Compound & Case & Theory & Remark & Result \\
\hline
amorphous GeO2 & In on Ge's site, mean over sites & hybrid DFT (HSE06) & this method missed its lab check; a learned potential made the glass & vertical level above valence band (charge 0 to -1) 3.79 eV; vertical level below conduction band (charge 0 to -1) 1.43 eV; vertical level above valence band (charge -1 to 0) 0.56 eV; vertical level below conduction band (charge -1 to 0) 4.66 eV \\
amorphous O-Hf (33.3 at.% Hf, balance O) & scandium on the hafnium site, arithmetic mean over sites & hybrid DFT (HSE06) & this method missed its lab check; a learned potential made the glass; only 2 of 6 sites gave a value & vertical level above valence band (charge -1 to 0) 0.00 eV; vertical level below conduction band (charge -1 to 0) 5.67 eV \\
amorphous O-Al-Hf (25 at.% Al and 12.5 at.% Hf, balance O) & carbon on the oxygen site, arithmetic mean over sites & hybrid DFT (HSE06) & this method missed its lab check; a learned potential made the glass & vertical level above valence band (charge -2 to -1) 2.47 eV; vertical level below conduction band (charge -2 to -1) 3.26 eV \\
amorphous O-In-Ga-Zn (14.3 at.% In, 14.3 at.% Ga and 14.3 at.% Zn, balance O) & aluminum on the gallium site, arithmetic mean over sites & hybrid DFT (HSE06) & this method missed its lab check; a learned potential made the glass & vertical level above valence band (charge +1 to 0) 1.98 eV; vertical level below conduction band (charge +1 to 0) 0.71 eV \\
amorphous O-Ti (33.3 at.% Ti, balance O) & gold on the titanium site, arithmetic mean over sites & hybrid DFT (HSE06) & this method missed its lab check; a learned potential made the glass & vertical level above valence band (charge -2 to -1) 1.59 eV; vertical level below conduction band (charge -2 to -1) 2.65 eV; vertical level above valence band (charge -2 to -3) 3.99 eV; vertical level below conduction band (charge -2 to -3) 0.25 eV; vertical level above valence band (charge -3 to -2) 1.04 eV; vertical level below conduction band (charge -3 to -2) 3.21 eV \\
amorphous SiN (atomic ratio Si:N = 42.9:57.1) & zinc on the silicon site, arithmetic mean over sites & hybrid DFT (HSE06) & this method missed its lab check in oxides; a learned potential made the glass; only 1 of 6 sites gave a value & vertical level above valence band (charge 0 to -1) 1.22 eV; vertical level below conduction band (charge 0 to -1) 2.69 eV \\
amorphous Si-N-O (40 at.% N and 20 at.% O, balance Si) & tellurium on the silicon site, arithmetic mean over sites & hybrid DFT (HSE06) & this method missed its lab check in oxides; a learned potential made the glass; often inside a band & vertical level above valence band (charge 0 to -1) 4.34 eV; vertical level below conduction band (charge 0 to -1) 0.34 eV \\
amorphous O-In (40 at.% In, balance O) & fluorine interstitial, arithmetic mean over sites & hybrid DFT (HSE06) & this method missed its lab check; a learned potential made the glass; often inside a band & vertical level above valence band (charge 0 to -1) 2.79 eV; vertical level below conduction band (charge 0 to -1) -0.69 eV \\